DFT results

* Sc3TaN4 (scandium tantalum nitride) [Cmmm, orthorhombic]: r²SCAN+rVV10 (remark: 100% if the elements aren't told apart) percentage area of the main crystallographic form in the equilibrium habit 67 %
* CrTiNbO6 [Pc], (11-1) surface: r²SCAN+U+rVV10 surface energy per unit area 1.36 J/m^2